Crystal, Symmetry, Functional, Remark, Result, expt.
Na₂TiMoO₆, P4/mmm, PET-MAD-S 1.6 (machine-learned potential), -, elastic stiffness coefficient c44 73.22 GPa; ν_VRH 0.255; longitudinal wave velocity of the polycrystalline aggregate 8.681 km s⁻¹; transverse acoustic velocity v_T in polycrystalline form 4.978 km s⁻¹; Debye temperature derived from elastic moduli 730.1 K, -
Hf₂ZrNbO₈, P-42m, SevenNet-0 (machine-learned potential), -, elastic stiffness coefficient c44 26.46 GPa; ν_VRH 0.393; longitudinal wave velocity of the polycrystalline aggregate 5.173 km s⁻¹; transverse acoustic velocity v_T in polycrystalline form 2.171 km s⁻¹; Debye temperature derived from elastic moduli 325.7 K, -
WZ indium arsenide, -, LDA, doubtful, elastic stiffness coefficient c44 21.98 GPa; ν_VRH 0.312; empirical Vickers hardness estimate 3.854 GPa; longitudinal wave velocity of the polycrystalline aggregate 4.049 km s⁻¹; transverse acoustic velocity v_T in polycrystalline form 2.116 km s⁻¹; Debye temperature derived from elastic moduli 233.1 K, "InAs (F-43m): Poisson's ratio = 0.3, Knoop hardness = 380 kgf/mm² (25 g load, orientation-dependent), longitudinal speed of sound = 4.28 km/s, transverse speed of sound = 2.35 km/s; InAs (sphalerite, F-43m): Debye temperature = 249 K"
Al4TeSeS2, R3m, SevenNet-0+D3(BJ) (machine-learned potential), -, elastic stiffness coefficient c44 7.03 GPa; ν_VRH 0.287, -
ordered Sn₀.₅Si₀.₅O₂, R-3m, MACE-MPA-0 (machine-learned potential), -, elastic stiffness coefficient c44 5.46 GPa, -
ScLuO₃, R-3c, MACE-MPA-0 (machine-learned potential), -, elastic stiffness coefficient c44 59.18 GPa; ν_VRH 0.315; longitudinal wave velocity of the polycrystalline aggregate 5.678 km s⁻¹; transverse acoustic velocity v_T in polycrystalline form 2.953 km s⁻¹; Debye temperature derived from elastic moduli 413.1 K, -
TiSiC₂, P3m1, SevenNet-0 (machine-learned potential), -, elastic stiffness coefficient c44 33.83 GPa; ν_VRH 0.370; longitudinal wave velocity of the polycrystalline aggregate 8.862 km s⁻¹; transverse acoustic velocity v_T in polycrystalline form 4.019 km s⁻¹; Debye temperature derived from elastic moduli 594.6 K, -
InFeNiO4, R3m, MACE-MPA-0 (machine-learned potential), -, elastic stiffness coefficient c44 67.41 GPa; ν_VRH 0.340; longitudinal wave velocity of the polycrystalline aggregate 6.043 km s⁻¹; transverse acoustic velocity v_T in polycrystalline form 2.979 km s⁻¹; Debye temperature derived from elastic moduli 431.1 K, -
SrSnNCl, R3m, PET-MAD-S 1.6 (machine-learned potential), -, elastic stiffness coefficient c44 6.08 GPa; ν_VRH 0.378; longitudinal wave velocity of the polycrystalline aggregate 2.692 km s⁻¹; transverse acoustic velocity v_T in polycrystalline form 1.191 km s⁻¹; Debye temperature derived from elastic moduli 139.6 K, -
NiSi2, Fm-3m, PBE, -, elastic stiffness coefficient c44 66.03 GPa; ν_VRH 0.347; longitudinal wave velocity of the polycrystalline aggregate 6.568 km s⁻¹; transverse acoustic velocity v_T in polycrystalline form 3.178 km s⁻¹; Debye temperature derived from elastic moduli 445.4 K, -
Li2PtOsO6, R-3, MACE-MPA-0 (machine-learned potential), -, elastic stiffness coefficient c44 85.94 GPa; ν_VRH 0.284; longitudinal wave velocity of the polycrystalline aggregate 5.366 km s⁻¹; transverse acoustic velocity v_T in polycrystalline form 2.946 km s⁻¹; Debye temperature derived from elastic moduli 449.7 K, -
Mn2PtNi9, P4/mmm, PET-OMat-S (machine-learned potential), -, elastic stiffness coefficient c44 121.0 GPa; ν_VRH 0.295; longitudinal wave velocity of the polycrystalline aggregate 5.478 km s⁻¹; transverse acoustic velocity v_T in polycrystalline form 2.955 km s⁻¹; Debye temperature derived from elastic moduli 434.2 K, -
ordered SnTe₀.₇₅Se₀.₂₅, R3m, PBEsol, -, elastic stiffness coefficient c44 39.53 GPa; ν_VRH 0.249; longitudinal wave velocity of the polycrystalline aggregate 3.339 km s⁻¹; transverse acoustic velocity v_T in polycrystalline form 1.931 km s⁻¹; Debye temperature derived from elastic moduli 204.5 K, -
NiMn₂SnO₆, R3, MACE-MPA-0 (machine-learned potential), not the ground state, elastic stiffness coefficient c44 71.46 GPa; ν_VRH 0.323; longitudinal wave velocity of the polycrystalline aggregate 6.828 km s⁻¹; transverse acoustic velocity v_T in polycrystalline form 3.489 km s⁻¹; Debye temperature derived from elastic moduli 522.3 K, -
Ti₂RuNiSi₂, R-3m, PET-OMat-S (machine-learned potential), -, elastic stiffness coefficient c44 66.53 GPa; ν_VRH 0.366; longitudinal wave velocity of the polycrystalline aggregate 5.987 km s⁻¹; transverse acoustic velocity v_T in polycrystalline form 2.755 km s⁻¹; Debye temperature derived from elastic moduli 370.3 K, -
Zn₂HfSiO₆, R3, MACE-MPA-0 (machine-learned potential), -, elastic stiffness coefficient c44 10.11 GPa; ν_VRH 0.396, -